DFT-r2SCAN gives the (001) surface of SrAg2GeSi (I4mm) (ending in Ge over Sr and, on the other side, ending in 2 Ag over Si) a mean surface energy of 1.00 J/m² and a mean tensile surface stress averaged over directions of -0.5 N/m.

r²SCAN+rVV10 with HSE06 band edges predicts that the K vacancy (V_{K}) in K₄BeP₂ (R3̄m) (6c site (0, 0, 0.21), most favorable growth conditions for this defect) (remark: further charges may be stable) has a formation energy with Fermi level in mid gap of 1.25 eV.